Computed values

Compound & Space group & Case & Functional & Remark & Result \\
\hline
triclinic ordered Ge2.5Si2.5C & No. 1 & V_C (q = 0) (next to 1 Ge and 3 Si), 24-atom cell & r²SCAN & - & largest shift of a host atom 1.788 Å \\
FeCr2Se4 & C2/m & (010) surface, 3.6 Å film & r²SCAN & - & work function 5.19 eV \\
monoclinic Cu2CdSnSTe3 & No. 8 & Cl_Te (site 2 of 2), 1 in 12 & GGA-PBEsol & - & density of states within about 0.4 eV of the Fermi level 0.307 states/eV per atom \\
orthorhombic Ta5Pd(100) surface & No. 65 & 4.6 Å film & GGA-PBEsol & - & work function 4.56 eV \\
CaCu2SiSe4 & I222 & - & GGA-PBEsol & - & formation energy -0.65 eV/atom \\
monoclinic Ni4Co3In3 & No. 10 & - & PBEsol+DMFT & - & largest lasting moment of a d shell in the paramagnet 1.766 μB; largest instantaneous moment of a d shell 1.934 μB \\
orthorhombic CrCo & No. 51 & - & r²SCAN-L & - & density of states within about 0.2 eV of the Fermi level 1.096 states/eV per atom; mean Fermi velocity 2.998 10⁵ m/s \\
cubic lutetium polonide & No. 225 & - & r²SCAN & - & formation energy -0.82 eV/atom \\
PtNi3Cu2Al4 & P3m1 & (11-20) surface, 4.0 Å film & r²SCAN+rVV10 & - & surface energy 1.84 J/m2 \\
GaAl2BP4 & P3m1 & (11-20) surface, 7.4 Å film & HSE03 & - & ionization energy 5.72 eV \\
tetragonal GdFe2B2(101) surface & No. 139 & 6.7 Å film & GGA-PBEsol & - & mean distance to the nearest neighbour 2.078 Å; distance between the film's outermost nuclei 5.099 Å; shortest distance between two atoms 1.851 Å \\
rock salt zirconium mononitride & - & Rh_Zr, 1 in 16 & HSEsol & - & density of states within about 0.4 eV of the Fermi level 0.240 states/eV per atom \\
hexagonal lithium peroxide(11-20) surface & No. 187 & 4.7 Å film & HSE06 & - & surface energy 0.99 J/m2 \\
Fe2PdAl2B2 & Cmmm & (100) surface, 7.2 Å film & r²SCAN+rVV10 & doubtful: it includes the strain energy of another functional's geometry & surface energy 2.80 J/m2 \\
orthorhombic Zr2Ru3PdSi3 & No. 38 & V_Zr (q = 0), 36-atom cell, from the pure elements & GGA-PBEsol & - & formation energy 3.26 eV \\
tetragonal BaMnRuP2(100) surface & No. 119 & 3.9 Å film & PBEsol+DMFT & - & largest lasting moment of a d shell in the paramagnet 3.342 μB; largest instantaneous moment of a d shell 3.525 μB \\
rhombohedral Nb2CSb & No. 166 & - & HSE12s & - & calculated band gap 0.00 eV \\
triclinic Sr3Ag3Zn7Ga & No. 1 & close pair & r²SCAN+SOC & doubtful: it includes the strain energy of another functional's geometry & interaction energy of the pair (negative for attraction) 0.036 eV \\
monoclinic Fe4Pt2Pd3(001) surface & No. 12 & 15.3 Å film & HSE12s & - & density of states within about 0.2 eV of the Fermi level 0.290 states/eV per atom; spin polarisation near the Fermi level -20.57 %; largest spin moment on one atom 3.664 μB \\
tetragonal BeAg2GeSe4 & No. 82 & As_Se, 1 in 16 & GGA-PBEsol & - & net spin moment of the cell 0.924 μB; largest spin moment on one atom 0.166 μB \\
NbW4Mo & C2/m & Zr substituting for W (next to 2 Mo, 1 Nb and 5 W), 1 in 24 & GGA-PBEsol & - & substitution energy 0.32 eV \\
tetragonal Ba2Cu4GeSb3 & No. 115 & Sb_Cu (q = 0) (site 1 of 3), 30-atom cell & r²SCAN & - & density of states within about 0.4 eV of the Fermi level 0.327 states/eV per atom \\
D011 nickel trialuminide & - & As_Al (3-fold site), 1 in 24 & HSE06 & - & substitution energy 0.75 eV \\
tetragonal Sc10Ge4N3 & No. 139 & V_N (q = 0) (site 2 of 2), 34-atom cell, from the pure elements & r²SCAN+D3(BJ) & - & formation energy 4.84 eV \\
tetragonal Ti2ZnAl(110) surface & No. 123 & 5.9 Å film & LDA & doubtful: it includes the strain energy of another functional's geometry & surface energy 2.20 J/m2 \\
hexagonal SrPt3Ga2 & No. 191 & - & MS-PBEl & doubtful & density of states within about 0.4 eV of the Fermi level 0.237 states/eV per atom \\
monoclinic VB3 & No. 12 & - & HSE06 & - & density of states within about 0.4 eV of the Fermi level 0.129 states/eV per atom \\
monoclinic Hf2RuAu6(100) surface & No. 12 & 12.0 Å film & HSE12s & - & work function 4.32 eV \\
Na2NiH4 & I4/mmm & Pd substituting for Ni, 1 in 9 & vdW-DF-cx & doubtful: it includes the strain energy of another functional's geometry & substitution energy -0.37 eV \\
NiCu3Al6 & P3m1 & neutral Cu vacancy (site 3 of 3), 30-atom cell & r²SCAN & - & density of states within about 0.4 eV of the Fermi level 0.230 states/eV per atom \\
orthorhombic FeAl5(001) surface & No. 51 & 20.8 Å film & HSE06 & - & calculated band gap 0.00 eV \\
monoclinic Ca4Ag4BiSb3 & No. 6 & - & r²SCAN & - & formation energy -0.76 eV/atom \\